Calculated properties

According to DFT-LDA, MnTiSb2 (space group P-3m1) (spins up-up-down) has a net magnetization of 0.25 μB per atom.
At the GGA-PBEsol level, NbWCo₁₀ (space group P312) shows a net magnetization of 0.75 μB per atom.